DFT results

BaCaZr2O6 [P4/mmm] by rigid-ion Morse (force field) => atomic volume 14.4 Å³/atom
MgZn3O4 [I-42m], ε_biax = +3% in the (100) plane by r²SCAN => atomic volume 11.9 Å³/atom